Simulation summary

According to r²SCAN+rVV10, C16H16CuN2S4 (P21/c) has a C 2p orbital occupancy per atom of 2.7, a mean energy of the filled carbon 2p states measured from the valence band edge of -5.94 eV, a S 3p orbital occupancy per atom of 4.3 and a mean energy of the filled sulfur 3p states measured from the valence band edge of -3.23 eV.
At the r²SCAN+rVV10 level, ZrInBi (P4/nmm, no. 129) shows a V$_{zz}$(Zr) of 2.15 ×10²¹ V/m², a Zr-site field-gradient asymmetry parameter of 0.00, a magnitude of e²qQ/h at the Zr site of 9.16 MHz, a highest Zr NQR frequency of 2.75 MHz, a V$_{zz}$(In) of -7.08 ×10²¹ V/m² and an In-site field-gradient asymmetry parameter of 0.00.
According to DFT (r2SCAN), AgPS3 (C2/m) has a C46 of 2.4 GPa.
According to DFT (r2SCAN), Sc2RuAuC (P4/mmm) has an imaginary part of the interband dielectric function at 0.5 eV of 61, an imaginary part of the interband dielectric function at 0.75 eV of 58, an imaginary part of the interband dielectric function at 1 eV of 36, an imaginary part of the interband dielectric function at 1.25 eV of 21, an imaginary part of the interband dielectric function at 1.5 eV of 15 and an imaginary part of the interband dielectric function at 2 eV of 12.